Calculated properties

tetragonal P42/nmc Hf0.5Zr0.5O2 with Al and Ta substituting 6.25% and 6.25% of the cations, respectively, coherent with the (001) plane of the polar phase at +2% biaxial strain, in its own most stable orientation, one SQS supercell (Hf14Zr14Al2Ta2O64) / r2SCAN+rVV10 (remark: the tetragonal cell is distorted, and is tetragonal only on average) / mean Al charge state from Bader partitioning, positive for electron loss 2.59 e / mean Hf charge state from Bader partitioning, positive for electron loss 2.73 e / mean Zr charge state from Bader partitioning, positive for electron loss 2.69 e / mean Ta charge state from Bader partitioning, positive for electron loss 3.02 e / mean O charge state from Bader partitioning, positive for electron loss -1.36 e
rs-AlN with 8.33 cation% Dy, relaxed lattice parameters and positions (zero stress), one Al44Dy4N48 SQS, no configurational averaging / r2SCAN+rVV10 / mean Al charge state from Bader partitioning, positive for electron loss 2.53 e / mean Dy charge state from Bader partitioning, positive for electron loss 1.88 e / mean N charge state from Bader partitioning, positive for electron loss -2.48 e
wz-AlN:Ca,V with 33.3% Ca and 16.7% V as percentages of all cation sites, relaxed lattice parameters and positions (zero stress), one Al24Ca16V8N48 SQS, no configurational averaging / r2SCAN+rVV10 / mean Al charge state from Bader partitioning, positive for electron loss 2.48 e / mean V charge state from Bader partitioning, positive for electron loss 1.94 e / mean Ca charge state from Bader partitioning, positive for electron loss 1.44 e / mean N charge state from Bader partitioning, positive for electron loss -2.04 e
antipolar Hf0.5Zr0.5O2 (orthorhombic, Pbca, No. 61) with cation-site occupancies of 6.25% Al and 6.25% Sc and a compensating O-site vacancy fraction of 3.12%, relaxed lattice parameters and positions (zero stress), one Hf14Zr14Al2Sc2O62 SQS, no configurational averaging / r2SCAN+rVV10 / mean Al charge state from Bader partitioning, positive for electron loss 2.60 e / mean Hf charge state from Bader partitioning, positive for electron loss 2.72 e / mean Zr charge state from Bader partitioning, positive for electron loss 2.68 e / mean Sc charge state from Bader partitioning, positive for electron loss 2.12 e / mean O charge state from Bader partitioning, positive for electron loss -1.37 e
sphalerite-structure AlN:(Mg,Ta) with 33.3 at.% Mg and 16.7 at.% Ta relative to all cations, relaxed lattice parameters and positions (zero stress), one Al24Mg16Ta8N48 SQS, no configurational averaging / r2SCAN+rVV10 / mean Al charge state from Bader partitioning, positive for electron loss 2.48 e / mean Ta charge state from Bader partitioning, positive for electron loss 2.44 e / mean Mg charge state from Bader partitioning, positive for electron loss 1.69 e / mean N charge state from Bader partitioning, positive for electron loss -2.21 e
rock salt Al0.67Sc0.33N with B on 2.08% of the cation sites, stress-free, one quasi-random Al31Sc16BN48 cell / r2SCAN+rVV10 / mean Al charge state from Bader partitioning, positive for electron loss 2.52 e / mean Sc charge state from Bader partitioning, positive for electron loss 1.89 e / mean B charge state from Bader partitioning, positive for electron loss 2.23 e / mean N charge state from Bader partitioning, positive for electron loss -2.31 e
wz-AlN:Mg,Sn with 16.7% Mg and 16.7% Sn as percentages of all cation sites, relaxed lattice parameters and positions (zero stress), one Al32Mg8Sn8N48 SQS, no configurational averaging / r2SCAN+rVV10 / mean Al charge state from Bader partitioning, positive for electron loss 2.49 e / mean Mg charge state from Bader partitioning, positive for electron loss 1.69 e / mean Sn charge state from Bader partitioning, positive for electron loss 2.02 e / mean N charge state from Bader partitioning, positive for electron loss -2.28 e
wurtzite Al0.67Sc0.33N with La on 16.7% of the cation sites, stress-free, one quasi-random Al24Sc16La8N48 cell / r2SCAN+rVV10 / mean Al charge state from Bader partitioning, positive for electron loss 2.48 e / mean Sc charge state from Bader partitioning, positive for electron loss 1.87 e / mean La charge state from Bader partitioning, positive for electron loss 1.81 e / mean N charge state from Bader partitioning, positive for electron loss -2.16 e
wurtzite Al0.67Sc0.33N with Ge on 6.25% of the cation sites and compensating vacancies on 2.08% of the cation sites, stress-free, one quasi-random Al28Sc16Ge3N48 cell / r2SCAN+rVV10 / mean Al charge state from Bader partitioning, positive for electron loss 2.49 e / mean Sc charge state from Bader partitioning, positive for electron loss 1.89 e / mean Ge charge state from Bader partitioning, positive for electron loss 2.05 e / mean N charge state from Bader partitioning, positive for electron loss -2.21 e
layered hexagonal (held flat) AlN with Mg on 16.7% of the cation sites and Zr on 16.7% of the cation sites, stress-free, one quasi-random Al32Mg8Zr8N48 cell / r2SCAN+rVV10 / mean Al charge state from Bader partitioning, positive for electron loss 2.51 e / mean Mg charge state from Bader partitioning, positive for electron loss 1.70 e / mean Zr charge state from Bader partitioning, positive for electron loss 2.30 e / mean N charge state from Bader partitioning, positive for electron loss -2.34 e
polar orthorhombic (Pca21) HfO2 with Al on 12.5% of the cation sites and compensating vacancies on 3.12% of the O sites, (001) film at 0% biaxial strain, one quasi-random Hf28Al4O62 cell / r2SCAN+rVV10 (remark: a more distorted form of the stress-free polar phase is lower) / mean Al charge state from Bader partitioning, positive for electron loss 2.59 e / mean Hf charge state from Bader partitioning, positive for electron loss 2.72 e / mean O charge state from Bader partitioning, positive for electron loss -1.40 e
zincblende AlN containing substitutional Ca (4.17 at.%, cation basis) and O (4.17 at.%, anion basis), relaxed lattice parameters and positions (zero stress), one Al46Ca2N46O2 SQS, no configurational averaging / r2SCAN+rVV10 / mean Al charge state from Bader partitioning, positive for electron loss 2.49 e / mean Ca charge state from Bader partitioning, positive for electron loss 1.43 e / mean N charge state from Bader partitioning, positive for electron loss -2.48 e / mean O charge state from Bader partitioning, positive for electron loss -1.74 e
antipolar orthorhombic (Pbca) Hf0.5Zr0.5O2 with Al on 12.5% of the cation sites and F on 6.25% of the anion sites, stress-free, one quasi-random Hf14Zr14Al4O60F4 cell / r2SCAN+rVV10 / mean Al charge state from Bader partitioning, positive for electron loss 2.60 e / mean Hf charge state from Bader partitioning, positive for electron loss 2.73 e / mean Zr charge state from Bader partitioning, positive for electron loss 2.70 e / mean O charge state from Bader partitioning, positive for electron loss -1.38 e / mean F charge state from Bader partitioning, positive for electron loss -0.84 e
zinc blende AlN doped with 16.7% Cr on the cation sites, relaxed lattice parameters and positions (zero stress), one Al40Cr8N48 SQS, no configurational averaging / r2SCAN+rVV10 / mean Al charge state from Bader partitioning, positive for electron loss 2.49 e / mean Cr charge state from Bader partitioning, positive for electron loss 1.53 e / mean N charge state from Bader partitioning, positive for electron loss -2.33 e
layered hexagonal (held flat) AlN with In on 8.33% of the cation sites, with the dopants confined to every second basal plane, stress-free, Al44In4N48 cell / r2SCAN+rVV10 / mean Al charge state from Bader partitioning, positive for electron loss 2.52 e / mean In charge state from Bader partitioning, positive for electron loss 1.68 e / mean N charge state from Bader partitioning, positive for electron loss -2.45 e
wz-AlN:Be,Zr with 4.17% Be and 4.17% Zr as percentages of all cation sites, relaxed lattice parameters and positions (zero stress), one Al44Be2Zr2N48 SQS, no configurational averaging / r2SCAN+rVV10 / mean Al charge state from Bader partitioning, positive for electron loss 2.50 e / mean Be charge state from Bader partitioning, positive for electron loss 1.73 e / mean Zr charge state from Bader partitioning, positive for electron loss 2.30 e / mean N charge state from Bader partitioning, positive for electron loss -2.46 e
antipolar orthorhombic (Pbca) HfO2 with Al on 12.5% of the cation sites, Ti on 6.25% of the cation sites and compensating vacancies on 3.12% of the O sites, stress-free, one quasi-random Hf26Al4Ti2O62 cell / r2SCAN+rVV10 / mean Al charge state from Bader partitioning, positive for electron loss 2.59 e / mean Hf charge state from Bader partitioning, positive for electron loss 2.72 e / mean Ti charge state from Bader partitioning, positive for electron loss 2.35 e / mean O charge state from Bader partitioning, positive for electron loss -1.38 e
germanium-doped rocksalt Al0.67Sc0.33N, dopant site fraction 18.8%, compensating cation-vacancy site fraction 6.25%, relaxed lattice parameters and positions (zero stress), one Al20Sc16Ge9N48 SQS, no configurational averaging / r2SCAN+rVV10 / mean Al charge state from Bader partitioning, positive for electron loss 2.52 e / mean Sc charge state from Bader partitioning, positive for electron loss 1.90 e / mean Ge charge state from Bader partitioning, positive for electron loss 2.06 e / mean N charge state from Bader partitioning, positive for electron loss -2.07 e
antipolar Pbca-ZrO2 with 6.25% of the host cations replaced by aluminum and 1.56% of the oxygen sites left vacant to compensate, coherent with the (111) plane of the polar phase at +3% biaxial strain, in its own most stable orientation, one SQS supercell (Zr30Al2O63) / r2SCAN+rVV10 / mean Al charge state from Bader partitioning, positive for electron loss 2.58 e / mean Zr charge state from Bader partitioning, positive for electron loss 2.69 e / mean O charge state from Bader partitioning, positive for electron loss -1.36 e
wurtzite AlN with Be on 8.33% of the cation sites and Ge on 8.33% of the cation sites, stress-free, one quasi-random Al40Be4Ge4N48 cell / r2SCAN+rVV10 / mean Al charge state from Bader partitioning, positive for electron loss 2.50 e / mean Be charge state from Bader partitioning, positive for electron loss 1.73 e / mean Ge charge state from Bader partitioning, positive for electron loss 2.07 e / mean N charge state from Bader partitioning, positive for electron loss -2.40 e
zinc blende AlN doped with 2.08% B on the cation sites, relaxed lattice parameters and positions (zero stress), one Al47BN48 SQS, no configurational averaging / r2SCAN+rVV10 / mean Al charge state from Bader partitioning, positive for electron loss 2.49 e / mean B charge state from Bader partitioning, positive for electron loss 2.18 e / mean N charge state from Bader partitioning, positive for electron loss -2.49 e
wurtzite Al0.67Sc0.33N containing 4.17 at.% indium relative to total cations, relaxed lattice parameters and positions (zero stress), one Al30Sc16In2N48 SQS, no configurational averaging / r2SCAN+rVV10 / mean Al charge state from Bader partitioning, positive for electron loss 2.49 e / mean Sc charge state from Bader partitioning, positive for electron loss 1.88 e / mean In charge state from Bader partitioning, positive for electron loss 1.52 e / mean N charge state from Bader partitioning, positive for electron loss -2.25 e
tetragonal P42/nmc Hf0.5Zr0.5O2 with Al and W substituting 6.25% and 3.12% of the cations, respectively, relaxed lattice parameters and positions (zero stress), one Zr15Hf14Al2WO64 SQS, no configurational averaging / r2SCAN+rVV10 (remark: the tetragonal cell is distorted, and is tetragonal only on average) / mean Al charge state from Bader partitioning, positive for electron loss 2.59 e / mean Hf charge state from Bader partitioning, positive for electron loss 2.74 e / mean Zr charge state from Bader partitioning, positive for electron loss 2.69 e / mean W charge state from Bader partitioning, positive for electron loss 3.15 e / mean O charge state from Bader partitioning, positive for electron loss -1.36 e
silicon-doped rocksalt Al0.67Sc0.33N, dopant site fraction 18.8%, compensating cation-vacancy site fraction 6.25%, relaxed lattice parameters and positions (zero stress), one Al20Sc16Si9N48 SQS, no configurational averaging / r2SCAN+rVV10 / mean Al charge state from Bader partitioning, positive for electron loss 2.52 e / mean Sc charge state from Bader partitioning, positive for electron loss 1.90 e / mean Si charge state from Bader partitioning, positive for electron loss 3.09 e / mean N charge state from Bader partitioning, positive for electron loss -2.26 e
wz-AlN with O impurities on 6.25% of anion lattice sites, compensated by vacancies on 2.08% of cation lattice sites, (0001) film, ε_biaxial = -2%, Al47N45O3 per cell / r2SCAN+rVV10 / mean Al charge state from Bader partitioning, positive for electron loss 2.51 e / mean N charge state from Bader partitioning, positive for electron loss -2.50 e / mean O charge state from Bader partitioning, positive for electron loss -1.75 e
antipolar o-ZrO2 (Pbca) doped with 12.5 cat.% Al and with F on 6.25% of the anion sites, relaxed lattice parameters and positions (zero stress), one Zr28Al4O60F4 SQS, no configurational averaging / r2SCAN+rVV10 / mean Al charge state from Bader partitioning, positive for electron loss 2.59 e / mean Zr charge state from Bader partitioning, positive for electron loss 2.69 e / mean O charge state from Bader partitioning, positive for electron loss -1.37 e / mean F charge state from Bader partitioning, positive for electron loss -0.83 e
wz-AlN:Zn,Si with 8.33% Zn and 8.33% Si as percentages of all cation sites, (0001) film, -3% epitaxial strain, one Al40Zn4Si4N48 SQS supercell / r2SCAN+rVV10 / mean Al charge state from Bader partitioning, positive for electron loss 2.50 e / mean Zn charge state from Bader partitioning, positive for electron loss 1.10 e / mean Si charge state from Bader partitioning, positive for electron loss 3.16 e / mean N charge state from Bader partitioning, positive for electron loss -2.44 e
rs-Al0.75Sc0.25N with 16.7 cation% Ga, relaxed lattice parameters and positions (zero stress), one Al28Sc12Ga8N48 SQS, no configurational averaging / r2SCAN+rVV10 / mean Al charge state from Bader partitioning, positive for electron loss 2.53 e / mean Sc charge state from Bader partitioning, positive for electron loss 1.90 e / mean Ga charge state from Bader partitioning, positive for electron loss 1.73 e / mean N charge state from Bader partitioning, positive for electron loss -2.24 e
aluminum and cerium co-doped monoclinic Hf0.5Zr0.5O2 (P21/c) on 12.5% and 6.25% of cation sites respectively, with 3.12% of O sites vacant for charge compensation, relaxed lattice parameters and positions (zero stress), one Hf13Zr13Al4Ce2O62 SQS, no configurational averaging / r2SCAN+rVV10 / mean Al charge state from Bader partitioning, positive for electron loss 2.59 e / mean Hf charge state from Bader partitioning, positive for electron loss 2.71 e / mean Zr charge state from Bader partitioning, positive for electron loss 2.68 e / mean Ce charge state from Bader partitioning, positive for electron loss 2.39 e / mean O charge state from Bader partitioning, positive for electron loss -1.37 e
wz-AlN:Zn,Ti with 4.17% Zn and 4.17% Ti as percentages of all cation sites, relaxed lattice parameters and positions (zero stress), one Al44Zn2Ti2N48 SQS, no configurational averaging / r2SCAN+rVV10 / mean Al charge state from Bader partitioning, positive for electron loss 2.50 e / mean Zn charge state from Bader partitioning, positive for electron loss 1.09 e / mean Ti charge state from Bader partitioning, positive for electron loss 2.05 e / mean N charge state from Bader partitioning, positive for electron loss -2.42 e
(Zn, Zr) co-doped layered hexagonal AlN with 8.33% Zn and 8.33% Zr on the cation sites, layers held flat, relaxed lattice parameters and positions (zero stress), one Al40Zn4Zr4N48 SQS, no configurational averaging / r2SCAN+rVV10 / mean Al charge state from Bader partitioning, positive for electron loss 2.52 e / mean Zn charge state from Bader partitioning, positive for electron loss 1.15 e / mean Zr charge state from Bader partitioning, positive for electron loss 2.32 e / mean N charge state from Bader partitioning, positive for electron loss -2.39 e
wz-AlN:Zn,Ti with 8.33% Zn and 8.33% Ti as percentages of all cation sites, (0001) film, -3% epitaxial strain, one Al40Zn4Ti4N48 SQS supercell / r2SCAN+rVV10 / mean Al charge state from Bader partitioning, positive for electron loss 2.50 e / mean Zn charge state from Bader partitioning, positive for electron loss 1.10 e / mean Ti charge state from Bader partitioning, positive for electron loss 2.03 e / mean N charge state from Bader partitioning, positive for electron loss -2.35 e